Simulation summary

crystal & symmetry & system & theory & remark & result \\
\hline
Zr3CN & R3m, No. 160 & neutral V_C defect, 35-atom supercell & GGA-PBEsol & doubtful: the average over energy may be far from the value at the Fermi level itself, and can even change the other way & DOS within ~0.4 eV of EF 0.612 states/eV per atom \\
NiRhScY & F-43m, No. 216 & - & mBEEF & - & DOS within ~0.4 eV of EF 0.598 states/eV per atom \\
Sn6Sb2TeSe3 & P-1, No. 2 & - & OFR2 & - & DOS within ~0.4 eV of EF 0.474 states/eV per atom \\
Mg3In2Sn3 & P-1 & Ga substituting for In, 1 in 8 & DFT-LDA & - & DOS within ~0.4 eV of EF 0.403 states/eV per atom \\
BiYLa & I4/mmm, No. 139 & Zr_La defect, 1/10 substitution & GGA-PBEsol & - & DOS within ~0.4 eV of EF 0.958 states/eV per atom \\
NbHf4C4 & I4/m, No. 87 & Mo_Nb defect, 1/4 substitution & optPBE-vdW & - & DOS within ~0.4 eV of EF 0.408 states/eV per atom \\
HfNbCN & P3m1 & Mo substituting for Hf (next to 6 N), 25% Mo & r²SCAN & - & DOS within ~0.4 eV of EF 0.385 states/eV per atom \\
Ge2Si5C & Cm, No. 8 & Sn_Si defect (site 4 of 5), 1/30 substitution & HSE03 & - & DOS within ~0.4 eV of EF 0.035 states/eV per atom \\
Ga4WCrTi4 & P4/m, No. 83 & - & r²SCAN & - & DOS within ~0.4 eV of EF 0.572 states/eV per atom; near-EF spin polarization -16.48 %; largest atomic spin magnetic moment 3.512 μB; ΔH_mix relative to Ti2CrGa2 (P4/mbm) and Ti2WGa2 (P4/mbm) -30.80 meV/atom \\
Pt2Co2SiGe & P4mm & Ni substituting for Co, 6.25% Ni & GGA-PBEsol & - & DOS within ~0.4 eV of EF 0.878 states/eV per atom; near-EF spin polarization -10.36 %; total spin moment per cell 1.978 μB; largest atomic spin magnetic moment 0.192 μB \\
B$_{6}$C & R-3m, no. 166 & substitutional Zn impurity at the B site (next to 1 C), substituted fraction x = 1/48 & HSE & - & DOS within ~0.4 eV of EF 0.073 states/eV per atom \\
Ag5MgCa4 & P4/mmm, No. 123 & In_Mg defect, 1/4 substitution & BEEF-vdW & - & DOS within ~0.4 eV of EF 0.559 states/eV per atom \\